Computed values

Crystal, System, Theory, Remark, Result
CuAu-I GaAlAs₂, "substitutional Y on the Ga site, an ordered alloy", r2SCAN, -, "net atomic charge of Y from Bader analysis, defect charge state 0 1.80 e"
CH3C adsorbed on Al/Ir-terminated IrAl(110), -, r2SCAN+rVV10//rev-vdW-DF2, the same calculation in rev-vdW-DF2 missed its lab check, formation energy relative to CH₄(g) and H₂(g) 1.77 eV
pristine TiN(100), "TiCl4 adsorbed on a full inhibitor layer of acetic acid (bound by AcOH → C2H3O2* + ½ H2; 5.6 per nm²), 1.78 nm² cell", r2SCAN+rVV10, "not checked against measurements; the adsorbed precursor is ionized, so this holds only at about one per cell", energy change on adsorption of the intact molecule (negative if bound) -0.78 eV
"OH-terminated m-HfO₂(1̄11) (terminal OH: 2.3 nm⁻², bridging OH: 2.3 nm⁻²)", "surface O atom (bonded to 2 H and Hf; 0.5 Å above the adsorbate-free surface's top heavy atom) beside intact adsorbed CoCp(CO)2, coverage 0.76 per nm²", r2SCAN ΔSCF on r2SCAN+rVV10 geometries, "its lab check passed, but had no case like this; a bond of the surface opens", "O 1s core-level shift excluding final-state screening, relative to the same line of the substrate 2.44 eV"
aqueous [Ni(NH3)(OH)(H2O)4]⁺, "octahedral, triplet", ωB97M-V/SMD//B3LYP-D4 with no outer waters, -, HOMO eigenvalue -9.387 eV; energy of the lowest unoccupied molecular orbital (which may be diffuse) 0.518 eV; gas-to-solution transfer energy (continuum solvent model) -352.4 kJ mol⁻¹; dipole moment about the center of mass 8.88 D
anatase TiO₂ co-doped with 1 V on Ti and 1 N on O sites per 8 formula units, "lowest arrangement found, stress-free, space group Cm", r2SCAN+rVV10, not checked against measurements, average Ti bond length 1.945 Å; shortest nearest-neighbour bond length at Ti sites 1.829 Å; ECN of Ti 5.9; greatest distance of any Ti atom from its ideal site 0.14 Å; average V bond length 1.824 Å; shortest nearest-neighbour bond length at V sites 1.645 Å
an adlayer of PhEt on Ru(10-15), "1.35 nm² cell, PhEt: ethylbenzene", r2SCAN+rVV10//rev-vdW-DF2, "not checked against measurements; a forced packing, past saturation", "ΔE_ads per adsorbate (mean, 4.4 nm^-2, negative = exothermic) -0.58 eV"
amorphous InGaZnO₄ quenched at 270 K/ps, "O atom (bonded to 2 In and 2 Zn; 3.20 Å from the defect) at interstitial H (charge -1; as a hydroxyl; nearest metals Zn at 2.5 Å, Ga at 2.6 Å, Zn at 2.6 Å, Ga at 2.8 Å and In at 2.8 Å)", r2SCAN, "not checked against measurements; a learned potential made the glass; it may ionize in a larger cell; metals trap two of the electrons, and in HSE06 such forms are almost never as stable as charge +1; without the cell's charged background, about 0.2 eV higher per unit of positive charge; with the core hole its sign may differ", "initial-state ΔBE(O 1s) vs. the O mean in the defect-free film -0.16 eV; O 1s binding energy shift in the initial-state approximation, relative to the same atom without the defect 0.10 eV"
gas-phase electron-impact dissociative ionization e + WF(NH₂) → WF⁺ + NH₂ + 2e, -, r2SCAN-D4//ωB97X-D3(BJ), not checked against measurements; a ground state's spin is unsure, "E_th (thermochemical, 0 K) 12.10 eV"
gaseous Hf(OMe)4(NHMe2), name: (dimethylamine)tetramethoxohafnium, r2SCAN-D4//ωB97X-D3(BJ), not checked against measurements; DFT may falsely share the charge between the ion's pieces, adiabatic ionisation energy (cation relaxes to weakly associated fragments) 7.52 eV
uncovered (111) face of rhodium, "O atom (bonded to C, and to Rh of the surface; accepting an H bond from O) of intact adsorbed acetylacetone (enol), coverage 1.01 per nm²", r2SCAN ΔSCF on r2SCAN+rVV10 geometries, "its lab check passed, but had no case like this", Fermi-referenced O 1s XPS binding energy calibrated to a single measured peak 530.34 eV
gas-phase reaction TaCl4(NC4H8) → TaCl4 + NC4H8, NC4H8: pyrrolidino, a collision-limit estimate on PBE0-D3(BJ), not checked against measurements, "maximum possible log10 k∞ at 200 °C, k∞ in s⁻¹ -13.5; maximum possible log10 k∞ at 300 °C, k∞ in s⁻¹ -7.7; maximum possible log10 k∞ at 400 °C, k∞ in s⁻¹ -3.6"
vacant O site near the boundary between non-crystalline Al₂O₃ and non-crystalline In₃GaZn₂O₈, "2.1 Å into the amorphous Al2O3 from interface 2, at a site bonded to 2 Al", HSE06, one site in one model; one charge is only metastable; not converged with the cell's size; a lower structure may be missing; this method missed its lab check; includes rebonding, ΔQ (+2/0) 20.0 amu^½ Å
process RhCl₂(NH₂)(g) + e⁻ → RhCl(NH₂)(g) + Cl⁺(g) + 2e⁻, -, B2GP-PLYP-D3(BJ)//ωB97X-D3(BJ), not checked against measurements; a ground state's spin is unsure, "E_th (thermochemical, 0 K) 15.90 eV"
a-InGaZnO (In:Ga:Zn = 3:1:2), "In atom (neighbours O at 2.05, 2.10, 2.10, 2.20 and 2.20 Å; nearest metal Zn at 2.98 Å; 5.02 Å from the defect) at an O vacancy (charge +1; the missing O was bonded to 3 In and 1 Ga; nearest metals In at 2.0 Å, In at 2.2 Å, In at 2.3 Å, Ga at 2.9 Å and Zn at 3.2 Å)", r2SCAN, a learned potential made the glass; this form is never the stable one in HSE06, spin-up minus spin-down s-electron count in the atomic PAW sphere 0.001 electrons; p spin population ρ_p inside the atom's PAW sphere 0.001 electrons; d-orbital spin population in the atom's PAW sphere 0.000 electrons
exit-channel complex of the gas-phase IrCl₃ + H → IrCl₂ + HCl abstraction, quartet, PBE0-D3(BJ)//ωB97X-D3(BJ), not checked against measurements; strong spin-orbit coupling is left out, ΔH_298 with respect to the isolated reactants -187.5 kJ mol⁻¹
N DB with two Si back bonds and one Ga back bond near the Si₃N₄/Al₀.₂₅Ga₀.₇₅N interfaces on the polar faces, "1.1 Å into the amorphous Si3N4 from interface 1, the metal face, (0001), of Al0.25Ga0.75N against Si3N4, total charge 0, reaction: N• + H2 → N-H + H", RPBE, "one path at one site in one model; the released atom ends up bonded, not free; not checked against measurements", energy of reaction (final minus initial state) -1.66 eV
a-InGaZnO (In:Ga:Zn = 2:1:1), "O atom (bonded to 1 In and 2 Ga at 1.83 to 2.07 Å), defect-free, quenched sample 6", HSE06 on r2SCAN geometries, such values missed their lab check; a learned potential made the glass, C_Q(¹⁷O) 5.41 MHz
alpha-GaN, "substitutional Pd on the Ga site, in its lowest form at each charge", HSE06, a doubtful electronic state; it may have changed its form; not checked against measurements, "formation energy at -2% (001) biaxial strain relative to the unstrained crystal, charge state -1, Fermi level at the valence band maximum 60 meV"
bare Cu(111), "C atom (bonded to F and 2 C, and to Cu of the surface; one of 2 alike) of intact adsorbed hexafluorobutadiene, coverage 1.14 per nm²", PBEsol ΔSCF on r2SCAN+rVV10 geometries, not checked against measurements, "core-level C 1s binding-energy shift (relative to C bonded to 2 C and F in gaseous C4F6, after adding the adsorbate-free surface's work function) -2.89 eV"
amorphous In-Ga-O with In:Ga = 1:1, "O atom (bonded to 2 In and 1 Ga; 3.65 Å from the defect) at an O vacancy (charge 0; the missing O was bonded to 2 In and 1 Ga; nearest metals In at 1.8 Å, In at 2.3 Å, Ga at 3.0 Å, Ga at 3.1 Å and Ga at 3.3 Å)", r2SCAN, not checked against measurements; a learned potential made the glass; with the core hole its sign may differ, "initial-state ΔBE(O 1s) vs. the O mean in the defect-free film -0.76 eV; O 1s binding energy shift in the initial-state approximation, relative to the same atom without the defect -0.10 eV"
densified glassy SiO₂, "one HCl molecule, at one cell's bottleneck, in a ring of 11 Si and 11 O atoms, centred 1.39 Å from the nearest atom of the undisturbed glass, closest contact H to O 2.03 Å, at the transition state", r2SCAN+rVV10, "the glass is a bond-switching model; for the intact gas, which may also react with the glass", total Bader charge of the molecule 0.01 e; length of the intramolecular bond (r_intra) 1.289 Å; displacement of the most displaced atom of the amorphous host 1.20 Å; strain energy E_strain of the host glass 2.05 eV
"amorphous Si₃N₄, surface groups: 4.3 NH₂/nm² + 4.3 NH/nm²", "reaction N-H* + Ru(EtCp)(dmpd) → N-Ru(EtCp)* + Hdmpd (Ru(EtCp)(dmpd) = (2,4-dimethylpentadienyl)(ethylcyclopentadienyl)ruthenium), 1.16 nm² cell", r2SCAN+rVV10, this method missed its lab check on barriers; crowded by its periodic images; its edge-sharing tetrahedra may be unusually reactive; one patch of a glass that a learned potential made; the saddle may be that of another motion; the slab has a lower form, activation energy from the adsorbed state 1.27 eV; E_TS relative to the separated reactants 0.31 eV
the hcp Ru(0001) / Al2Mo-terminated R-3c Al5Mo(0001) junction, "listed from the bottom up, matched at 3:1 surface cells, strained by up to 2.3%, close-packed rows parallel", r2SCAN + Landauer transport, this method missed its lab check on sharp joins of pure metals; an idealized interface; may not be converged, ASR (area-specific resistance) 8.19 fΩ m²; mean probability of electron backscattering into the lower Ru for incidence from that side 93.9 %; average reflection probability of electrons arriving from the overlying Al₅Mo 72.5 %; areal Landauer conductance 0.1015 ×10¹⁵ S/m²